First-principles data

## Ga4SSe3 [#156], neutral H at an interstitial site (H_i), 32-atom cell
revPBE+D3(BJ) results
computed E_LUMO − E_HOMO: 0.000 eV

## Li2TaSbO6 [R3], Hf substituting for Ta, 1 in 4
PBEsol results
total magnetic moment per cell: 0.997 μB
highest spin magnetic moment among all atomic sites: 0.075 μB

## gallium aluminum arsenide GaAl6As7 [#8], Zn at the Al position (ZnAl) (site 5 of 6), 1 in 18
PBE results
lattice parameter a: 7.026 Å
unit-cell edge length b: 4.056 Å
length of lattice vector c: 23.26 Å
average distance from the dopant site to its 4 nearest neighbors: 2.480 Å
lattice volume change on a per-atom basis: -0.049 %

## CIn2S [#160]
PET-OMat-S (machine-learned potential) results
elastic constant C44: 21.09 GPa

## D022 TaAl3 [I4/mmm], neutral Ta-on-Al antisite (site 2 of 2), 36-atom cell, Ta-rich
PET-OMat-S (machine-learned potential) results
E_f: 0.77 eV

## CNNbTa [#174]
r²SCAN results
lattice parameter a: 5.271 Å
length of lattice vector c: 5.900 Å

## gadolinium yttrium antimonide GdYSb2 [#166]
PBE results
cell volume per atom: 30.4 Å³ per atom

## Hf4S3SeTe4, 2D form
PBE results
average distance from each atom to its closest neighbor: 2.678 Å
out-of-plane distance between the outermost atoms: 3.418 Å
lattice parameter a: 7.625 Å
mean Se–neighbor distance (3 nearest neighbors): 2.685 Å
mean S–neighbor distance (3 nearest neighbors): 2.547 Å